Calculated properties

DFT-PBE predicts that the (001) surface of FeSi-type MnSi (4.5 Å thick) has a nearest-neighbor distance averaged over all atoms of 2.362 angstrom, a film thickness t from the outermost nuclear positions of 3.032 angstrom and a minimum atomic pair distance r_min of 2.330 angstrom.
PBE+D3(BJ) predicts that an isolated sheet of TiOBr (space group Pmmn, no. 59) (2-layer-thick film) has a nearest-neighbor distance averaged over all atoms of 2.180 angstrom, a height difference Δz between the highest and lowest atoms of 13.26 angstrom and a mean spacing of neighbouring layers of 8.002 angstrom.